DFT results

With PBEsol on HSE06 geometries, we obtain for the (Mn$_{\mathrm{Ga}}$–Sc$_{\mathrm{Ga}}$) defect complex in wurtzite GaN (charge -1, spin 5/2, about Cs symmetry, nucleus: Ga with 4 N at 1.91 to 1.96 Å, 3.21 Å from the atom with the most spin, mean of 4 alike) a nuclear quadrupole coupling constant (NQCC) of gallium-69 of -10.2 MHz and a Voronoi atomic spin population ρ of 0.013 electrons. Calculations on the reaction MoF6(g) + 14 SiHCl3(g) → MoSi2(s) + 21/2 SiCl4(g) + 3/2 SiF4(g) + 7 H2(g) with ωB97M(2) with measured sublimation enthalpies and rev-vdW-DF2's formation energy of the solid (remark: the same calculation in ωB97M-V missed its lab check) yield a heat of reaction at 298 K (ΔH) of -9.50 eV. With r²SCAN+rVV10, we obtain for (Be, Si)-codoped AlN in the rocksalt structure (25% and 25% of cation sites, respectively) (relaxed lattice parameters and positions (zero stress), one Al$_{24}$Be$_{12}$Si$_{12}$N$_{48}$ SQS, no configurational averaging) a CN_eff(Al) of 5.9, an average bond length l$_{av}$ of Al of 1.993 Å, a CN_eff(Si) of 5.7, an average bond length l$_{av}$ of Si of 1.895 Å, a CN_eff(Be) of 3.3 and an average bond length l$_{av}$ of Be of 1.768 Å. Calculations on the reaction cyclo[C(CH2)CHCHCHCH]* → cyclo[C(CH2)CCHCHCH]* + H* on Al-terminated D023-ZrAl3(110) with RPBE//rev-vdW-DF2 (remark: not checked against measurements) yield a surface reaction energy ΔE, each adsorbate in its own cell of 0.57 eV. With HSE06-D3(BJ) on r²SCAN+rVV10 geometries, we obtain for a single Se atom on free-standing graphene with a six-atom, one-ring hole whose 6 edge atoms are each terminated by one H (remark: r2SCAN+rVV10 missed the one such barrier measured; partly strain, at r2SCAN+rVV10's lattice constant) a transition-state energy for permeation relative to the free atom of 0.50 eV. With rev-vdW-DF2//r²SCAN+rVV10, we obtain for SiH2(NEt2)2 adsorbed on Ge(100)-(2×1), with one H on each dimer atom (coverage 0.39 × 10¹⁴ cm⁻², molecular state) (remark: not checked against measurements) an E$_{ad}$ (negative values indicate attraction to the surface) of -0.56 eV. Calculations on an O atom (bonded to 4 Zn at 1.94 to 2.02 Å) (the higher in coupling of 2 such) in amorphous In-Zn mixed oxide with a molar In-to-Zn ratio of 1:5 (defect-free, melt-quenched sample 4) with LAK on r²SCAN geometries (remark: such values missed their lab check; a learned potential made the glass) yield a nuclear quadrupole coupling constant C_Q of ¹⁷O of 1.32 MHz. With RPBE//rev-vdW-DF2, we obtain for the reaction WH2Cp2(g) + 10 H2O(g) → W(s) + 10 CO(g) + 16 H2(g) (remark: this method missed its lab check, putting depositions too far uphill) an electronic energy of reaction of 13.68 eV, a free energy change of the reaction at 200 °C, 1 bar of each gas of 0.92 eV, a free energy change of the reaction at 300 °C, 1 bar of each gas of -1.06 eV and a free energy change of the reaction at 400 °C, 1 bar of each gas of -3.07 eV. Calculations on cubic SrTiO$_{3}$ (Pm-3m) doped with Cl on 1.23% of the O sites (6.2×10²⁰ cm⁻³) (neutral dopants arranged periodically, fixed undoped r2SCAN cell, without spin-orbit interaction) with r2SCAN (remark: the same calculation in HSE06 missed its lab check; forms that distort the whole host were lower) yield an electron optical mass (pristine host, rigid-band model, same carrier concentration) of 0.714 m_0 and an unscreened plasma energy of the undoped host in the rigid-band approximation at the same electron concentration of 1.10 eV. Calculations on a Zn atom (bonded to 4 O; 3.46 Å from the defect) at interstitial H (charge -1; as a hydroxyl; nearest metals Ga at 2.3 Å, Zn at 2.3 Å, Zn at 2.6 Å, Zn at 2.7 Å and Zn at 2.8 Å) in amorphous 1:3:6 indium-gallium-zinc oxide with r2SCAN (remark: not checked against measurements; a learned potential made the glass; metals trap two of the electrons, and in HSE06 such forms are almost never as stable as charge +1; without the cell's charged background, about 0.2 eV higher per unit of positive charge; with the core hole its sign may differ) yield an initial-state Zn 1s core-level binding energy shift relative to the Zn average in the defect-free film of 0.13 eV and an initial-state chemical shift of the Zn 1s XPS binding energy from the same atom's defect-free value of 0.03 eV. With HSE06 on r²SCAN geometries, we obtain for an O atom (bonded to 1 In and 3 Zn; 3.03 Å from the defect) at an O vacancy with one H 3.6 Å away (charge -1; as H on metal; the missing O was bonded to 2 In and 2 Zn; the metals nearest to the vacant site are In at 1.8 Å, In at 2.1 Å, Zn at 2.3 Å, Zn at 2.4 Å and In at 3.5 Å) in amorphous 1:1:4 indium-gallium-zinc oxide (remark: such values missed their lab check; a learned potential made the glass; it may ionize in a larger cell; metals trap two of the electrons, and in HSE06 such forms are almost never as stable as charge +1; the sign means little, as η is near 1) a nuclear quadrupole coupling constant C_Q of ¹⁷O of -2.03 MHz. With r2SCAN, we obtain for Ni monovacancy in a-Ni$_{55}$W$_{45}$ (unweighted average over sites) (remark: not checked against measurements; a learned potential made the glass; sites were chosen for an easy hop of the host's atom) a vacancy hopping barrier through exchange with a neighbouring Ni atom of 0.80 eV. Calculations on the (Ca$_{\mathrm{Al}}$–Ca$_{\mathrm{Al}}$) defect complex in sapphire (Al$_{2}$O$_{3}$) (most favourable atomic arrangement for each defect charge) with r2SCAN (remark: the supercell may bias an open shell's anisotropy; not checked against measurements) yield a gradient of formation energy against tensile biaxial strain, (001) plane, charge -1, p-type limit (E$_{F}$ at VBM) of -829 meV/%, a strain derivative of the defect formation energy for uniaxial stress along [100] (tensile strain positive), charge state -1, E$_{F}$ at the VBM, minimum over defect orientations of -337 meV/% and a max ∂E$_{form}$/∂ε for [100] uniaxial stress, tension positive, maximum taken over orientations, charge state q = -1, ε$_{F}$ = VBM of -263 meV/%. With PBEsol, we obtain for tin atoms randomly occupying iridium lattice sites in Ir [Fm$\bar{3}$m, no. 225] (5.8 defects per 100 lattice sites) a r.m.s. atomic displacement √⟨u²⟩ relative to the lattice sites of 0.05 Å and an ε$_{max}$, largest principal strain against the volume-matched perfect crystal, in any cell, ±2 pp of 0.1 %. With r2SCAN, we obtain for calcium diffusion by exchange with a vacancy in V$_{2}$N [P$\bar{3}$1m, no. 162] (V-site substitutional–vacancy pair, vacancy also on the V site) a Bader charge of Ca in the lowest-energy configuration of 1.23 e, a magnetic moment of the calcium atom in the minimum-energy configuration of 0 μ_B, a relaxation volume in the lowest-energy state of 2.1 Å3, a closest Ca-N contact in the lowest-energy structure of 2.41 Å and a closest Ca-V contact in the lowest-energy structure of 2.61 Å. With r²SCAN on r²SCAN+rVV10 geometries, we obtain for reacted CF2 (turned into CHF2 (with H from the slab, on O)) on OH-terminated 4H-SiC(0001) (one OH per surface Si atom) (adsorbed at an areal density of 1.02/nm²) (remark: an idealized termination; other products may be lower) a change in the vacuum energy level from the adsorbate-free to the adsorbate-covered surface of 0.34 eV.